| Compound | Space group | Case | Functional | Remark | Result |
|---|---|---|---|---|---|
| (101)-oriented NiAuIn₄ surface | #123 | 3.7 Å thin film | r2SCAN meta-GGA | - | mean nearest-neighbor separation 2.619 Å; film thickness measured between the outermost atomic centers 1.667 Å; shortest interatomic distance 2.556 Å |
| CaCo₂BP | #107 | substitutional Pd impurity at the Co site, substituted fraction x = 1/10 | r²SCAN+rVV10 | - | electronic DOS in a window of about ±0.4 eV centered on the Fermi energy 0.397 states/eV per atom |
| Cs₅CuBi₂ | #166 | neutral Bi vacancy, simulation box of 32 atoms | r2SCAN meta-GGA | - | mean radial displacement of the defect's first coordination shell (positive outward) 0.000 Å; maximum host-atom displacement Δr_max 0.376 Å |
| (100)-oriented Fe₂PdNi surface | #139 | 9.0 Å thin film | HSE06 hybrid DFT | doubtful: the cells may be in different spin or electronic states, so their differences needn't come from the stated change | workfunction 4.4 eV |
| Ir4Co5 | I4/mmm | - | HSE06 hybrid DFT | - | electronic DOS in a window of about ±0.4 eV centered on the Fermi energy 0.510 states/eV per atom; spin polarisation of the electronic states near the Fermi level 12.68 %; largest on-site spin moment 2.015 Bohr magnetons |
| WMoRu₅Co | #38 | - | DFT (PBEsol) | - | electronic DOS in a window of about ±0.4 eV centered on the Fermi energy 0.905 states/eV per atom |
| (110)-oriented CaYPt₂ surface | #225 | 9.7 Å thin film | optB88-vdW | - | workfunction 2.7 eV |
| Ta₂PdS₆ | #12 | substitutional Si impurity at the S site (site 3 of 3), substituted fraction x = 1/18 | DFT-LDA | doubtful: it includes the strain energy of another functional's geometry | substitution energy E_sub 2.4 eV |
| Cr2ZnC | R-3m | (11-20) surface, 8.4 Å film | DFT-LDA | doubtful: it includes the strain energy of another functional's geometry | surface energy 3.4 J/m2 |
| K2CdGeSeS3 | Cm | - | SCAN | - | calculated bandgap energy 2.8 eV |
| Sc₂CuGa₂ | #12 | neutral Cu vacancy, 30-atom host supercell, chemical potentials taken from the elemental phases | r²SCAN+D3(BJ)-ATM | - | energy of formation 1.6 eV |
| Ag₈Cu | - | thin film exposing the (001) face, parent-cubic {311} orientation, thickness of about 11 Å, with replacement of the outermost silver by zinc | r2SCAN meta-GGA | - | calculated bandgap energy 0.0 eV |